Calculated properties

| compound | symmetry | system | method | remark | result |
|---|---|---|---|---|---|
| Ga5Al3P4As4 | R3m | - | PBEsol+D3(BJ) | - | hole effective mass (harmonic mean over directions) 0.226 m₀ |
| TaNbO5 | Cm, No. 8 | - | DFT (PBE) | - | hole effective mass (harmonic mean over directions) 1.269 m₀ |
| SnSi5C6 | P3m1, No. 156 | under 4.5 GPa | GFN1-xTB (tight binding) | - | hole effective mass (harmonic mean over directions) 1.232 m₀ |
| monoclinic GaAlO3 | - | -3% uniaxial strain parallel to [010] | DFT (PBE) | - | hole effective mass (harmonic mean over directions) 3.711 m₀; E(ε) − E(0) 9.052 meV atom⁻¹; uniaxial stress σ (positive in tension) -9.379 GPa |
| monoclinic NiWO4 | - | +0.75% uniaxial strain parallel to [001] | PBEsol+U | doubtful | hole effective mass (harmonic mean over directions) 1.279 m₀ |
| Sb4S3Te3 | - | sheet, +2% biaxial strain in its plane | PBE+D3(BJ) | - | hole effective mass (harmonic mean over directions) 0.420 m₀ |
| ordered Ge0.25Si0.75O2 | C2/m, No. 12 | under biaxial strain of +2.25% in the (010) plane, other dimensions fixed | DFT (PBE) | - | hole effective mass (harmonic mean over directions) 1.402 m₀ |
| CrAl3O6 | R3, No. 146 | under 1.5 GPa | DFT (PBE) | doubtful | hole effective mass (harmonic mean over directions) 5.817 m₀ |